At the DFT-r2SCAN level, rhombohedral Ba2 N8 Np3 Sr1 (R3m) shows a mean net atomic charge of Ba from Bader analysis of 1.44 e, a mean net atomic charge of Sr from Bader analysis of 1.53 e, a mean net atomic charge of Np from Bader analysis of 2.32 e and a mean net atomic charge of N from Bader analysis of -1.42 e.
At the DFT-r2SCAN level, Mg2CuZn3 (R-3m) shows a mean net atomic charge of Mg from Bader analysis of 1.56 e, a mean net atomic charge of Cu from Bader analysis of -0.92 e and a mean net atomic charge of Zn from Bader analysis of -0.73 e.
According to r²SCAN+U+rVV10, orthorhombic Cl9 Rb3 Ti2 (Cmc21) has a mean net atomic charge of Rb from Bader analysis of 0.88 e, a mean net atomic charge of Ti from Bader analysis of 1.90 e and a mean net atomic charge of Cl from Bader analysis of -0.72 e.
According to DFT-r2SCAN, NpGa4 (Imma) has a mean net atomic charge of Np from Bader analysis of 1.20 e and a mean net atomic charge of Ga from Bader analysis of -0.30 e.
According to r²SCAN+U, monoclinic Br1 Cl4 Na1 U1 (C2/m) has a mean net atomic charge of Na from Bader analysis of 0.90 e, a mean net atomic charge of U from Bader analysis of 2.40 e, a mean net atomic charge of Br from Bader analysis of -0.60 e and a mean net atomic charge of Cl from Bader analysis of -0.67 e.
At the DFT-r2SCAN level, orthorhombic O1 Si1 Yb3 (Pnma) shows a mean net atomic charge of Yb from Bader analysis of 1.27 e, a mean net atomic charge of Si from Bader analysis of -2.30 e and a mean net atomic charge of O from Bader analysis of -1.50 e.
According to r²SCAN+U, monoclinic Ba3 Fe10 O20 Sn1 (C2/m) has a mean net atomic charge of Ba from Bader analysis of 1.66 e, a mean net atomic charge of Fe from Bader analysis of 1.83 e, a mean net atomic charge of Sn from Bader analysis of 2.55 e and a mean net atomic charge of O from Bader analysis of -1.29 e.
At the DFT-r2SCAN level, cubic Ga1 Hf1 Li1 Ni1 (F-43m) shows a mean net atomic charge of Li from Bader analysis of 0.81 e, a mean net atomic charge of Hf from Bader analysis of 1.34 e, a mean net atomic charge of Ni from Bader analysis of -1.42 e and a mean net atomic charge of Ga from Bader analysis of -0.73 e.
According to DFT-r2SCAN, SrRhInSn (R3m) has a mean net atomic charge of Sr from Bader analysis of 1.37 e, a mean net atomic charge of Rh from Bader analysis of -1.09 e, a mean net atomic charge of In from Bader analysis of -0.02 e and a mean net atomic charge of Sn from Bader analysis of -0.26 e.
According to DFT-r2SCAN, monoclinic Fe2 La3 Si4 (C2/m) has a mean net atomic charge of La from Bader analysis of 1.37 e, a mean net atomic charge of Fe from Bader analysis of -0.17 e and a mean net atomic charge of Si from Bader analysis of -0.94 e.
According to r²SCAN+rVV10, monoclinic F2 O2 Yb1 (C2/m) has a mean net atomic charge of Yb from Bader analysis of 2.21 e, a mean net atomic charge of O from Bader analysis of -0.31 e and a mean net atomic charge of F from Bader analysis of -0.80 e.
According to DFT-r2SCAN, rhombohedral Cu8 Mg3 Sc1 (R3m) has a mean net atomic charge of Sc from Bader analysis of 1.52 e, a mean net atomic charge of Mg from Bader analysis of 1.55 e and a mean net atomic charge of Cu from Bader analysis of -0.77 e.
At the DFT-r2SCAN level, orthorhombic Au5 Ca1 Pd6 (Immm) shows a mean net atomic charge of Ca from Bader analysis of 1.36 e, a mean net atomic charge of Pd from Bader analysis of -0.05 e and a mean net atomic charge of Au from Bader analysis of -0.21 e.
According to r²SCAN+U, NaPuGe2Br8 (P-1) has a mean net atomic charge of Na from Bader analysis of 0.88 e, a mean net atomic charge of Pu from Bader analysis of 1.95 e, a mean net atomic charge of Ge from Bader analysis of 1.04 e and a mean net atomic charge of Br from Bader analysis of -0.61 e.
According to DFT-r2SCAN, hexagonal Al2 Ba1 Pd3 (P6/mmm) has a mean net atomic charge of Ba from Bader analysis of 1.24 e, a mean net atomic charge of Pd from Bader analysis of -1.39 e and a mean net atomic charge of Al from Bader analysis of 1.47 e.
At the DFT-r2SCAN level, tetragonal Cu1 Ni2 Sb1 (I4/mmm) shows a mean net atomic charge of Ni from Bader analysis of -0.14 e, a mean net atomic charge of Cu from Bader analysis of 0.10 e and a mean net atomic charge of Sb from Bader analysis of 0.17 e.